Computed values

rev-vdW-DF2 run on an adlayer of SiH3 on Si-terminated C54-TiSi2(111), 1.36 nm² cell (remark: not checked against measurements) finished: mean formation energy per adsorbate (0.7 per nm², against SiH4(g) and H2(g)) = -0.40 eV, mean formation energy per adsorbate (2.9 per nm², against SiH4(g) and H2(g)) = -0.38 eV, mean formation energy per adsorbate (4.4 per nm², against SiH4(g) and H2(g)) = -0.38 eV
r2SCAN+rVV10//rev-vdW-DF2 run on layer of Ti adatoms on the Al-terminated (110) surface of Al3Ti, A = 1.4 nm² (remark: not checked against measurements; the surface itself rearranges; may include the slab's own magnetism; the program warned about an electronic state) finished: mean formation energy per adsorbate (17.1 per nm², against Ti(s)) = 0.26 eV
rev-vdW-DF2 run on BH adsorbed on Ru(10-11), A = 0.93 nm² finished: mean formation energy per adsorbate (1.1 per nm², against BH3(g) and H2(g)) = -2.44 eV, mean formation energy per adsorbate (4.3 per nm², against BH3(g) and H2(g)) = -2.36 eV, mean formation energy per adsorbate (7.6 per nm², against BH3(g) and H2(g)) = -2.23 eV, mean formation energy per adsorbate (9.7 per nm², against BH3(g) and H2(g)) = -2.14 eV, mean formation energy per adsorbate (11.9 per nm², against BH3(g) and H2(g)) = -2.09 eV, mean formation energy per adsorbate (15.1 per nm², against BH3(g) and H2(g)) = -2.03 eV
optB88-vdW//rev-vdW-DF2 run on an adlayer of SiH3 on Mo(111), 1.2 nm² cell finished: mean formation energy per adsorbate (0.8 per nm², against SiH4(g) and H2(g)) = -2.37 eV, mean formation energy per adsorbate (5.0 per nm², against SiH4(g) and H2(g)) = -2.65 eV, mean formation energy per adsorbate (5.8 per nm², against SiH4(g) and H2(g)) = -2.67 eV
RPBE//rev-vdW-DF2 run on an adlayer of (CH3)3CN on Si-terminated hexagonal MoSi2(10-11), 1.78 nm² cell (remark: not checked against measurements) finished: mean formation energy per adsorbate (3.9 per nm², against CH4(g), NH3(g) and H2(g)) = 4.47 eV
r2SCAN+rVV10//rev-vdW-DF2 run on an adlayer of CHC on Rh(111), 1.01 nm² cell (remark: the slab's lower magnetic state isn't used) finished: mean formation energy per adsorbate (1.0 per nm², against CH4(g) and H2(g)) = 2.57 eV, mean formation energy per adsorbate (2.0 per nm², against CH4(g) and H2(g)) = 2.60 eV, mean formation energy per adsorbate (3.0 per nm², against CH4(g) and H2(g)) = 2.61 eV
r2SCAN+rVV10//rev-vdW-DF2 run on an adlayer of atomic F on Al-terminated RuAl(100), 1.07 nm² cell (remark: not checked against measurements; the surface itself rearranges; may be too high, as it was run without spin) finished: mean formation energy per adsorbate (11.2 per nm², against F2(g)) = -4.46 eV, mean formation energy per adsorbate (13.0 per nm², against F2(g)) = -4.40 eV, mean formation energy per adsorbate (14.9 per nm², against F2(g)) = -4.34 eV
r2SCAN+rVV10//rev-vdW-DF2 run on layer of adsorbed SiH on Si-terminated TiSi(210) (lattice parameters b < c < a), A = 0.97 nm² (remark: not checked against measurements) finished: mean formation energy per adsorbate (1.0 per nm², against SiH4(g) and H2(g)) = -0.03 eV, mean formation energy per adsorbate (4.1 per nm², against SiH4(g) and H2(g)) = -0.43 eV, mean formation energy per adsorbate (6.2 per nm², against SiH4(g) and H2(g)) = -0.42 eV, mean formation energy per adsorbate (8.2 per nm², against SiH4(g) and H2(g)) = -0.41 eV, mean formation energy per adsorbate (10.3 per nm², against SiH4(g) and H2(g)) = -0.39 eV, mean formation energy per adsorbate (12.3 per nm², against SiH4(g) and H2(g)) = -0.34 eV
rev-vdW-DF2 run on adlayer of WCp on Si-terminated tetragonal WSi2(112), A = 1.24 nm² (remark: not checked against measurements; at best metastable in rev-vdW-DF2; a forced packing, past saturation) finished: mean formation energy per adsorbate (4.8 per nm², against W(s), CH4(g) and H2(g)) = 5.55 eV
optB88-vdW//rev-vdW-DF2 run on CN adsorbate layer on Si-terminated IrSi(011), indexed with b < a < c, A = 1.57 nm² (remark: not checked against measurements; the surface itself rearranges; at best metastable in rev-vdW-DF2) finished: mean formation energy per adsorbate (12.7 per nm², against CH4(g), NH3(g) and H2(g)) = 3.11 eV
optB88-vdW//rev-vdW-DF2 run on NH2 overlayer on NiSi(010) (mixed Ni/Si termination, b < a < c), A = 1.16 nm² (remark: not checked against measurements; at best metastable in rev-vdW-DF2; lies above a mixture of thinner and denser layers in rev-vdW-DF2) finished: mean formation energy per adsorbate (8.7 per nm², against NH3(g) and H2(g)) = -0.64 eV
rev-vdW-DF2 run on an adlayer of atomic F on Co/Si-terminated CoSi2(110), 1.21 nm² cell (remark: not checked against measurements; the surface itself rearranges; lies above a mixture of thinner and denser layers in rev-vdW-DF2; may be far too high, as forms that rebuild the surface were set aside) finished: mean formation energy per adsorbate (14.0 per nm², against F2(g)) = -3.64 eV
rev-vdW-DF2 run on SiCl adsorbed on Ni(111), A = 0.85 nm² (remark: not checked against measurements; a forced packing, past saturation; lies above a mixture of thinner and denser layers in rev-vdW-DF2) finished: mean formation energy per adsorbate (11.8 per nm², against SiH4(g), HCl(g) and H2(g)) = -1.36 eV
optB88-vdW//rev-vdW-DF2 run on adsorbed CN on the Si/Ti-terminated (0001) surface of Ti5Si3, A = 1.44 nm² (remark: not checked against measurements; its magnetic state may differ from rev-vdW-DF2's; the program warned about an electronic state) finished: mean formation energy per adsorbate (2.8 per nm², against CH4(g), NH3(g) and H2(g)) = 0.73 eV, mean formation energy per adsorbate (3.5 per nm², against CH4(g), NH3(g) and H2(g)) = 1.02 eV, mean formation energy per adsorbate (4.2 per nm², against CH4(g), NH3(g) and H2(g)) = 1.21 eV
r2SCAN+rVV10//rev-vdW-DF2 run on CsCl-type RuSi(110) slab with Ru/Si termination and a SiF adsorbate layer, A = 0.97 nm² (remark: not checked against measurements; the surface itself rearranges; at best metastable in rev-vdW-DF2; a forced packing, past saturation) finished: mean formation energy per adsorbate (15.4 per nm², against HF(g), SiH4(g) and H2(g)) = -0.99 eV
RPBE//rev-vdW-DF2 run on Si-terminated NbSi2(10-12) with an adlayer of CHC, A = 1.53 nm² (remark: not checked against measurements) finished: mean formation energy per adsorbate (0.7 per nm², against CH4(g) and H2(g)) = 2.78 eV, mean formation energy per adsorbate (2.6 per nm², against CH4(g) and H2(g)) = 2.94 eV, mean formation energy per adsorbate (3.3 per nm², against CH4(g) and H2(g)) = 3.02 eV, mean formation energy per adsorbate (3.9 per nm², against CH4(g) and H2(g)) = 3.13 eV
r2SCAN+rVV10//rev-vdW-DF2 run on an adlayer of CN on Si-terminated NiSi2(111), 1.15 nm² cell (remark: not checked against measurements) finished: mean formation energy per adsorbate (0.9 per nm², against CH4(g), NH3(g) and H2(g)) = 2.86 eV, mean formation energy per adsorbate (3.5 per nm², against CH4(g), NH3(g) and H2(g)) = 3.00 eV, mean formation energy per adsorbate (5.2 per nm², against CH4(g), NH3(g) and H2(g)) = 3.06 eV, mean formation energy per adsorbate (7.8 per nm², against CH4(g), NH3(g) and H2(g)) = 3.13 eV
rev-vdW-DF2 run on an adlayer of atomic F on Si-terminated TaSi2(10-12), 1.53 nm² cell (remark: not checked against measurements) finished: mean formation energy per adsorbate (0.7 per nm², against F2(g)) = -3.91 eV, mean formation energy per adsorbate (2.0 per nm², against F2(g)) = -3.90 eV, mean formation energy per adsorbate (5.9 per nm², against F2(g)) = -3.92 eV
rev-vdW-DF2 run on an adlayer of TiCp on N/Ti-terminated TiN(100), 1.34 nm² cell (remark: not checked against measurements) finished: mean formation energy per adsorbate (0.7 per nm², against Ti(s), CH4(g) and H2(g)) = 5.20 eV, mean formation energy per adsorbate (2.2 per nm², against Ti(s), CH4(g) and H2(g)) = 4.31 eV, mean formation energy per adsorbate (3.7 per nm², against Ti(s), CH4(g) and H2(g)) = 4.48 eV, mean formation energy per adsorbate (5.2 per nm², against Ti(s), CH4(g) and H2(g)) = 5.07 eV
RPBE//rev-vdW-DF2 run on an adlayer of NH on Mo/N-terminated β-Mo2N(001), 1.08 nm² cell (remark: not checked against measurements) finished: mean formation energy per adsorbate (0.9 per nm², against NH3(g) and H2(g)) = -0.29 eV, mean formation energy per adsorbate (3.7 per nm², against NH3(g) and H2(g)) = -0.10 eV, mean formation energy per adsorbate (5.6 per nm², against NH3(g) and H2(g)) = 0.23 eV, mean formation energy per adsorbate (6.5 per nm², against NH3(g) and H2(g)) = 0.30 eV, mean formation energy per adsorbate (16.7 per nm², against NH3(g) and H2(g)) = 1.07 eV